[r²SCAN molecular dynamics] chlorinated monoclinic HfO2(-111) (2.3 terminal Cl nm⁻², 6.9 bridging Cl nm⁻²), recoil ejection of O from the surface, O recoil at polar 50° from the outward normal, random open azimuth, O 2.20 Å below the topmost atom with 3 bonds to surface Hf atoms, 1.31 nm² slab cell, 0 K (remark: not checked against measurements; may be off, as the trajectory didn't conserve energy well; it probably has to squeeze past another atom): minimum recoil energy for ejection = 13.5 eV, threshold recoil energy normalized to the frozen-atom removal energy = 1.46